Simulation summary

CdPdO₂ in Pmna, #53 by PBE -> lowest ω_opt(Γ) (< 0 if imaginary) -41.56 cm^-1
HfZrSe2Te2 in C2/m by rev-vdW-DF2 -> lowest ω_opt(Γ) (< 0 if imaginary) 57.91 cm^-1
CrMoCN in P3m1, #156 by MACE-MPA-0 (machine-learned potential) -> lowest ω_opt(Γ) (< 0 if imaginary) 148.1 cm^-1
Na3Li3Cl4I2 in P2/m by PET-MAD-S 1.6+D3(BJ) (machine-learned potential) -> lowest ω_opt(Γ) (< 0 if imaginary) 46.74 cm^-1
ordered In₀.₈Ga₀.₂As in Imm2, #44 by SevenNet-0 (machine-learned potential) -> lowest ω_opt(Γ) (< 0 if imaginary) 44.85 cm^-1
GeSi3C3Sn in P3m1 by PBEsol -> lowest ω_opt(Γ) (< 0 if imaginary) 70.65 cm^-1
platinum disulphide in P3̄m1, #164, 2D sheet, 3 layers by PET-OMat-S+D3(BJ) (machine-learned potential) -> lowest ω_opt(Γ) (< 0 if imaginary) 25.16 cm^-1
Co9Cu in Amm2 by EAM (force field) -> lowest ω_opt(Γ) (< 0 if imaginary) 130.5 cm^-1
SnSi₂Ge₃ in Imm2, #44 by SevenNet-l3i5 (machine-learned potential) -> lowest ω_opt(Γ) (< 0 if imaginary) 73.92 cm^-1
GeBiTe₂ in P2/m, #10 by PBEsol -> lowest ω_opt(Γ) (< 0 if imaginary) -90.96 cm^-1
MgZn₅O₆ in C2, #5 by rigid-ion Morse (force field) -> lowest ω_opt(Γ) (< 0 if imaginary) 131.7 cm^-1
BaCa₂F₆ in P3̄m1, #164 by PBEsol -> lowest ω_opt(Γ) (< 0 if imaginary) 80.71 cm^-1
ZrMoP₂ in Imm2, #44 by PET-OMat-S (machine-learned potential) -> lowest ω_opt(Γ) (< 0 if imaginary) 158.1 cm^-1
NbW₄ in I4/mmm, #139 by PET-OMAD-S (machine-learned potential) -> lowest ω_opt(Γ) (< 0 if imaginary) 100.1 cm^-1
ordered In₀.₇₅Ga₀.₂₅Se₀.₇₅S₀.₂₅ in Pm, #6 by r2SCAN+rVV10 -> lowest ω_opt(Γ) (< 0 if imaginary) 45.96 cm^-1
PdNiGeSi in Pmc2₁, #26 by SevenNet-0 (machine-learned potential) -> lowest ω_opt(Γ) (< 0 if imaginary) 75.33 cm^-1